1. hydroxyl-covered (0001) facet of hexagonal-phase La2O3 (10.0 OH/nm²), band of the O-H stretch of weakly hydrogen-bonded OH bonded to three La (2 modes per cell) at the reacting site after the step O-H* + MoO2Cl2 → O-MoO2Cl* + HCl, simulation cell of 1.2 nm²: PBEsol (remark: such values missed their lab check in r2SCAN+rVV10; one of several forms of this termination; the product may have lower forms) harmonic wavenumber (intensity-weighted mean) 3608 cm-1
2. hydroxylated MgO(111) surface with 13.1 bridging OH groups per nm², O atom (in C5H5MgO3; bonded to 2 O) of the adsorbed product of the step O-Mg(C5H5)* + O3 → O-Mg(C5H5O3)* (earlier: MgCp2 binds at O-H and loses Cp as CpH), θ = 1.09 nm⁻²: r²SCAN ΔSCF on r²SCAN+rVV10 geometries (remark: its lab check passed, but had no case like this; the product may have lower forms) initial-state part of the O 1s shift (relative to the substrate's own line) 4.95 eV
3. diffusion of C along the boundary of a Σ7 (321)[-111] symmetric tilt bicrystal of fcc Au: r2SCAN (remark: this method missed its lab check) activation energy including any defect formation (along [-111]) 0.67 eV, activation energy including any defect formation (along [1-45]) 0.68 eV, activation energy in the easiest direction minus the bulk's 0.14 eV, activation energy in the easiest direction minus the bulk's, plus the segregation energy -0.62 eV
4. an antiparallel bilayer of MgI2 in AbC AcB stacking, sites lettered from the bottom, anions in capitals: rev-vdW-DF2 with spin-orbit coupling (remark: not checked against measurements) mean electrostatic potential at the upper layer's atoms minus the lower's 7.5 mV
5. Al in Fm-3m, randomly placed S atoms on Al sites, 2.9 per 100 lattice sites, atoms at rest, averaged over directions: PBEsol + Kubo-Greenwood (remark: many defects may have changed form on relaxing) residual resistivity 11.0 μΩ cm, residual resistivity per defect concentration 3.8 μΩ cm per % of sites
6. layered hexagonal phase of GaN containing strontium at 12.5% and zirconium at 12.5% of the cation sites, constrained to stay flat, fully relaxed, single Ga36Sr6Zr6N48 SQS: r²SCAN+rVV10 volume per cation site 25.05 Å³, c/a ratio 1.373
7. wurtzite GaN, Mo dopant on a Ga site (Mo_Ga), charge +2, spin 1/2, about Cs symmetry, nucleus: N with 1 Mo at 1.91 Å and 3 Ga at 2.01 to 2.05 Å, 1.91 Å from the atom with the most spin, mean of 2 alike: r²SCAN on HSE06 geometries quadrupole coupling eQVzz/h of ¹⁴N 0.70 MHz, net spin on the atom (in its Voronoi cell) 0.032 electrons
8. first transition state in the aqueous cleavage of the Si-Si bond of Si(OH)3-Si(OH)3 (a cluster model of silicon) by HF2⁻, 3 further explicit waters, etchant at 1 mol/L, associative path; at this point: Si-F forms: ωB97M-V/SMD//B3LYP-D4 Si-Si Wiberg bond order (bond to the leaving group) 0.80, intrinsic atomic orbital charge on the central Si 1.42 e, intrinsic atomic orbital charge on the leaving Si 1.46 e, Si-F Wiberg bond order (forming bond) 0.17
9. reaction OH* → H* + O* on Al/Rh-terminated RhAl(110) precovered with 8.9 O per nm², A = 1.01 nm²: RPBE//rev-vdW-DF2 (remark: the surface itself rearranges; the barrier may be too high, as the path starts above the reactants' lowest state; the layer rearranges into a higher form than its reference, and a lower one may exist; may include a further rebuilding of the surface) activation barrier from the adsorbed reactant 1.78 eV
10. pristine Mo(110), band of the skeletal bend at B bonded to two F and Mo (the lower in wavenumber of 2 such; one mode per cell) at the reacting site before the step F* + BF2* → BF3 (earlier: BF3 dissociates at its bond to F), simulation cell of 1.1 nm²: r²SCAN+rVV10 (remark: not checked against measurements) infrared intensity (per cell, field normal to the surface) 0.2 km/mol
11. Al2SbAs in No. 115, Zn dopant on an Al site (Zn_Al), alloy with an ordered atomic arrangement: HSE06 (remark: a further charge may be stable; not checked against measurements) highest stable charge 0.00 e, lowest stable charge -1 e
12. reaction Ru(chd)(CO)3* → Ru(chd)(CO)2* + CO* on Al-terminated RuAl(100) precovered with 1.2 chd per nm², 1.61 nm² cell, chd: 1,3-cyclohexadiene: r²SCAN+rVV10//rev-vdW-DF2 (remark: the same calculation in rev-vdW-DF2 missed its lab check on clean surfaces' barriers; the saddle has no imaginary mode on a rigid slab; any barrier to entering the layer is left out; DFT didn't follow the whole path) energy of the transition state relative to the gas-phase reactant -0.45 eV